## bare (110)-oriented tantalum surface, ordered monolayer of the sulfonic acid C8H18O3S (R-SO3H → RSO3* + ½ H2, R = octyl), Γ = 5.21 molecules nm⁻², 2/cell
rev-vdW-DF2 results
remark: not checked against measurements
reaction energy per molecule relative to the uncoated surface and gas-phase molecules (negative = favorable): -2.98 eV
grafting energy per unit area from the vapour onto the ungrafted surface (negative = favourable): -15.5 eV/nm²
work function of the unfunctionalized surface: 5.02 eV